1. CuMg₂GaSe₄ (space group I4̄2m): strained cells' levels (r²SCAN, without spin-orbit coupling) deformation potential constant for holes 0.8 eV
2. PrTa3O9 (space group P21/m): r2SCAN meta-GGA density ρ 8.13 g cm⁻³, formation energy ΔE_cp relative to the most competing phases -7 meV per atom
3. monocalcium aluminate-II: DFT (PBEsol) density ρ 3.02 g cm⁻³, formation energy ΔE_cp relative to the most competing phases 42 meV per atom; vs lab value: density = 2.98 g/cm³ (printed as relative density)
4. Sc₂Mo (space group P4/nmm): r²SCAN, from the optical spectrum Drude plasma frequency 2.79 eV
5. CdAlAsSe (space group Pca2₁): r2SCAN meta-GGA hydrostatic piezoelectric strain constant 0.8 pC/N, lowest principal piezoelectric d coefficient (E ∥ polar axis) -1.44 pC/N, highest piezoelectric charge constant in shear 4.7 pC/N, max. thickness-shear k² 0.5 %
6. CaGe₂O₅ (space group Pbam), (111) slab: r2SCAN meta-GGA specific surface energy 1.3 J m-2
7. Mn6FeCo (space group P4/mmm): r2SCAN meta-GGA E_form 0.0 eV/atom
8. Zn₂Ge₃O₈ (space group P4₃32): a learned potential, harmonic, on a structure that the potential relaxed and DFT didn't frequency of the softest zone-centre optic mode with a machine-learning interatomic potential (negative when imaginary) 119 cm^-1, ω_max(Γ) (MLIP, no LO-TO splitting) 804 cm^-1, minimum phonon frequency over cell-doubling q-points with a machine-learned interatomic potential (negative values denote imaginary frequencies) 71 cm^-1, frequency of the most unstable phonon mode with a machine-learned interatomic potential (negative, or 0 if all modes are stable) 0 cm^-1, MLIP maximum phonon frequency 825 cm^-1, mean phonon frequency ⟨ω⟩ (MLIP) 424 cm^-1
9. PtInGe (space group P4/nmm), (100) slab: r2SCAN meta-GGA specific surface energy 0.9 J m-2
10. Ca2InSbN4 (space group Pmn21): DD-r²SCANH with spin-orbit coupling smallest vertical gap relative to the band gap E_g, both from DD-r2SCANH 0.02 eV
11. MgZr2O5 (space group Cmcm), (001) surface: r2SCAN meta-GGA specific surface energy 1.1 J m-2
12. ZrGa4C4 (space group P-3m1): Meep, on r²SCAN wire-grid polarizer extinction ratio at 365 nm 16.3 dB, 365 nm transmittance as a wire-grid polarizer 74 %
13. beta-uranium disilicide (space group P6/mmm): time-dependent r²SCAN energy loss at the strongest EEL peak by time-dependent density functional theory 17.5 eV
14. NaAlSe₂ (space group I4/mcm): HSE06 hybrid DFT theoretical band gap 3.2 eV
15. Gd₂ZrO₅ (space group Cmcm): r2SCAN meta-GGA mean free path above which phonons carry half of the heat at 300 K (Boltzmann transport, r²SCAN) 60.4 nm, proportion of heat-carrying phonon scattering due to four-phonon interactions in an r2SCAN BTE calculation at 300 K 5.7 %
16. Ge₃TeSe₂ (space group P3m1): optB86b-vdW cell volume per atom 24 Å³/atom